compound; symmetry; method; interband ε2 (0.5 eV); interband ε2 (0.75 eV); interband ε2 (1 eV); interband ε2 (1.25 eV); interband ε2 (1.5 eV); interband ε2 (2 eV)
CrAlB4; Immm; r2SCAN; 34; 28; 26; 21; 16; 12